Computed values

Ga$_{11}$Ti$_4$Zn in P4mm; LDA; density of states within about 0.4 eV of the Fermi energy 0.320 states/eV per atom
Hf$_5$Sn$_3$ in P6$_3$/mcm; HSEsol; density of states within about 0.4 eV of the Fermi energy 0.437 states/eV per atom
AlAs$_4$Ga$_5$N$_2$ in Cm, C on the N site (site 1 of 2), 1 out of 6; r²SCAN; density of states within about 0.4 eV of the Fermi energy 0.117 states/eV per atom
GaHfS in P4/nmm; LDA+SOC; density of states within about 0.4 eV of the Fermi energy 0.386 states/eV per atom
Ni$_5$Si$_2$ in P2/m, Au on the Ni site (11-fold site), 1 out of 20; PBEsol; density of states within about 0.4 eV of the Fermi energy 0.567 states/eV per atom
Ag2CuSiS4 in I-4, Sb substituting for Si, 1 in 4; HSE06; density of states within about 0.4 eV of the Fermi energy 0.478 states/eV per atom
BaCaFe$_2$O$_6$ in P4/mmm, Sr on the Ca site, 1 out of 4; r²SCAN; density of states within about 0.4 eV of the Fermi energy 0.169 states/eV per atom; electron spin polarization in an energy window around E$_F$ 19.61 %; net spin magnetisation per cell 31.61 Bohr magnetons; maximum spin magnetic moment on a single atom 3.294 Bohr magnetons
SnPb4Si in Cm; r²SCAN; density of states within about 0.4 eV of the Fermi energy 0.217 states/eV per atom
TiCoPtCu in Pmmm, Cd substituting for Cu, 1 in 8; HSE06; density of states within about 0.4 eV of the Fermi energy 0.317 states/eV per atom
S$_2$Se$_2$SnTi in Imm2, In on the Ti site, 1 out of 6; optB88-vdW; density of states within about 0.4 eV of the Fermi energy 0.339 states/eV per atom
CuNb$_2$Se$_6$, Sb on the Se site (site 2 of 3) in a sheet, 1 out of 18; r²SCAN; density of states within about 0.4 eV of the Fermi energy 0.379 states/eV per atom
ScAgGa in P63/mmc; PBEsol; density of states within about 0.4 eV of the Fermi energy 0.677 states/eV per atom
CaPPd in Amm2; PBEsol; density of states within about 0.4 eV of the Fermi energy 0.431 states/eV per atom
Ni8AgCu4Sn3 in Pmmm, In substituting for Sn (site 1 of 2), 1 in 6; LDA; density of states within about 0.4 eV of the Fermi energy 0.497 states/eV per atom
Mg14MnY in #187, V_Mg⁰ (next to 10 Mg and 2 Y), 32-atom supercell; PBEsol; density of states within about 0.4 eV of the Fermi energy 0.594 states/eV per atom; electron spin polarization in an energy window around E$_F$ -13.13 %; net spin magnetisation per cell 8.035 Bohr magnetons
La$_4$Sn$_3$Y in I4/mcm; HISS; density of states within about 0.4 eV of the Fermi energy 0.817 states/eV per atom
Hf$_5$N$_4$ in R-3m; MS-B86bl; density of states within about 0.4 eV of the Fermi energy 0.412 states/eV per atom
As$_3$La$_2$Pd$_4$Te in C222; r2SCAN-L; density of states within about 0.4 eV of the Fermi energy 0.469 states/eV per atom
WMoCrC3 in Amm2; LAK; density of states within about 0.4 eV of the Fermi energy 0.233 states/eV per atom
In$_5$La$_3$ in Cmcm; OFR2; density of states within about 0.4 eV of the Fermi energy 0.737 states/eV per atom
ScZr2Fe in P4mm; HISS; density of states within about 0.4 eV of the Fermi energy 0.515 states/eV per atom
CrO$_6$Sr$_2$Ti in Fm-3m, neutral missing Ti atom, 40-atom simulation cell; PBEsol; density of states within about 0.4 eV of the Fermi energy 0.196 states/eV per atom; electron spin polarization in an energy window around E$_F$ 86.20 %; net spin magnetisation per cell 4 Bohr magnetons; maximum spin magnetic moment on a single atom 1.435 Bohr magnetons
CaMg5Cu2 in Immm; PBEsol; density of states within about 0.4 eV of the Fermi energy 0.475 states/eV per atom; modulus of rigidity (Hill average) 19.87 GPa; Hill-averaged Young's modulus 51.71 GPa; ν$_H$ 0.301; aggregate compressional wave velocity V$_P$ 4.976 km/s; transverse wave speed c$_T$ in a polycrystalline solid 2.654 km/s
AuNb$_3$ in P4/mmm, Cd on the Au site, 1 out of 8; MS-PBEl; density of states within about 0.4 eV of the Fermi energy 0.875 states/eV per atom
CrHf$_2$N$_4$Ti in I-4m2, W on the Cr site, 1 out of 4; HSE06; density of states within about 0.4 eV of the Fermi energy 0.261 states/eV per atom; electron spin polarization in an energy window around E$_F$ 4.40 %; maximum spin magnetic moment on a single atom 3.085 Bohr magnetons
Sc$_6$Te$_2$Zn in P-62m, Hf on the Sc site (12-fold site), 1 out of 18; PBEsol; density of states within about 0.4 eV of the Fermi energy 1.079 states/eV per atom
Au$_2$CaZn$_5$ in Immm; vdW-DF-C09; density of states within about 0.4 eV of the Fermi energy 0.376 states/eV per atom
SrLaRu2Ge2 in P4mm, Hf substituting for La, 1 in 4; HSE06; density of states within about 0.4 eV of the Fermi energy 0.491 states/eV per atom
P$_2$ScTi$_2$Zr in I4mm, neutral Ti self-interstitial, 30-atom simulation cell; AM05; density of states within about 0.4 eV of the Fermi energy 0.777 states/eV per atom
AsGa$_2$InSb$_2$ in P3m1, neutral As-on-Sb antisite (next to 4 Ga), 24-atom simulation cell; PBEsol; density of states within about 0.4 eV of the Fermi energy 0.100 states/eV per atom
AlGeTe$_3$, Bi on the Ge site in a sheet, 1 out of 4; LDA; density of states within about 0.4 eV of the Fermi energy 0.426 states/eV per atom
PdPt$_6$Ru in P4/mmm, neutral missing Pd atom, 32-atom simulation cell; HSE06; density of states within about 0.4 eV of the Fermi energy 0.970 states/eV per atom